DFT results

## otherwise hydrogen-terminated 4H-SiC(0001) surface with steps one bilayer high, reaction SiHCl(g) → SiHCl* (addition to dangling bonds; the Si atom bridges the two sites) at two neighbouring atoms of a step's edge (bare C and bare C), 2.62 nm² supercell
r²SCAN+rVV10 results
remark: not checked against measurements; one of the step's bonds has already formed
adsorption energy of the reactant before it reacts (negative values mean binding): -3.32 eV

## reactant-side complex along the gas-phase abstraction path from HfI4 + CH3 to HfI3 + CH3I, in the doublet electronic state
r²SCAN-D4//ωB97X-D3(BJ) results
remark: not checked against measurements; strong spin-orbit coupling is left out
ΔH_298 with respect to the isolated reactants: -11.9 kJ/mol

## gas-phase reaction In(mmp)3 → In(mmp)2 + mmp, mmp: 1-methoxy-2-methyl-2-propoxo
PBE0-D3(BJ) results
remark: not checked against measurements
bond dissociation energy at 298 K (as an enthalpy): 335.2 kJ/mol
ΔS_rxn at 298 K and 1 bar: 229 J/(mol K)

## adsorbed W(CO)6 on clean Pnma NiSi(010), with b the shortest cell edge, molecular adsorption, coverage 0.89 nm⁻²
rev-vdW-DF2 results
remark: the thin slab distorts; the surface is metastable, as it has a lower form; a bond of the surface opens
shortest C(adsorbate)-Ni(surface) bond length: 1.89 angstrom

## 2H-MoSe2 (P63/mmc), interstitial Mg
HSE06 results
remark: a further charge may be stable; a lower state may be missing; this method missed its lab check
highest thermodynamically stable charge state: 2 e
lowest value of q among the stable charge states: 0.00 e

## gaseous TaCl4(NMe2), name: tetrachloro(dimethylamido)tantalum
PBE0-D3(BJ)//ωB97X-D3(BJ) results
remark: not checked against measurements
vertical IP: 9.50 eV
IP_ad: 8.37 eV
EA_vert: 1.65 eV
electron affinity E(optimized neutral) − E(optimized anion): 1.93 eV
vertical photodetachment energy of the anion: 2.31 eV

## hydroxylated wurtzite ZnO(0001), with 5.6 bridging OH per nm², reaction O-H* + WF6 → O-WF5* + HF (first ligand exchange), 1.08 nm² cell
ωB97M-V//r²SCAN+rVV10 results
remark: not checked against measurements; the polar slab has an unscreened field
E(separated products) − E(separated reactants): -1.74 eV
overall reaction energy at the best site found, separated reactants to separated products: -1.87 eV
energy of reaction from isolated reactants to adsorbed products, before any product desorbs: -2.47 eV
desorption energy of the gaseous product: 0.73 eV

## bond scission of adsorbed C2H5 that gives CH3* and CH2* on the Si-terminated (110) surface of Mo3Si
optB88-vdW//rev-vdW-DF2 results
remark: the same calculation in rev-vdW-DF2 missed its lab check
activation barrier relative to the adsorbed reactant: 1.98 eV